LC-ωPBE-D3(BJ)/SMD//B3LYP-D4 predicts that the reaction of HF with GeF$_3$(GeH$_3$) in water to give GeF$_4$ and GeH$_4$ (undissociated molecules at 1 mol/L in pure water, no explicit solvent) (remark: checked against only a few measurements; the continuum hydrates HF too weakly) has a ΔG of reaction (25 °C) of 32.8 kJ mol⁻¹.
LC-ωPBE-D3(BJ)/SMD//B3LYP-D4 gives the aqueous reaction H2O + [BF(OH)2(OSiH3)]⁻ → [BF(OH)3]⁻ + SiH3(OH) (undissociated molecules at 1 mol/L in pure water, no explicit solvent) (remark: checked against only a few measurements) a ΔG of reaction (25 °C) of 6.5 kJ mol⁻¹.
r2SCAN-D4/SMD//B3LYP-D4 gives the reaction of H$_2$O with SiF(OH)$_2$(SiH$_3$) in water to give SiF(OH)$_3$ and SiH$_4$ (undissociated molecules at 1 mol/L in pure water, no explicit solvent) (remark: checked against only a few measurements) a ΔG of reaction (25 °C) of -124.2 kJ mol⁻¹.
ωB97M-V/SMD//B3LYP-D4 gives the solution-phase reaction NH$_2$OH + In(OH)$_2$(OIn(OH)$_2$(H$_2$O))(H$_2$O) → In(OH)$_2$(ONH$_2$)(H$_2$O) + In(OH)$_3$(H$_2$O) (H2O solvent) (undissociated molecules at 1 mol/L in pure water, no explicit solvent) (remark: checked against only a few measurements) a ΔG of reaction (25 °C) of 20.5 kJ mol⁻¹ and a change in electronic energy on reaction of 37.8 kJ mol⁻¹.